Crystal; Space group; System; Theory; Remark; Surface energy σ [J m-2]
NbMnIrAl; F-43m; (110) surface, 4.3 Å film; HSE06; doubtful: it includes the strain energy of another functional's geometry; 1.72